silicon(111) [Fd-3m]/indium monoselenide (0001) [P-6m2] heterojunction by r2SCAN+rVV10 with HSE06 band edges => hole barrier from the film into the substrate -0.617 eV, electron barrier from the substrate into the film -0.602 eV
P-6m2 NbN(10-10) on P-3m1 Ba5Nb4O15(0001) by r2SCAN+rVV10 with HSE06 band edges (remark: this method failed a lab check: a barrier's change between two metals on one substrate) => Ec − EF at the interface 2.98 eV, EF − Ev at the interface 1.12 eV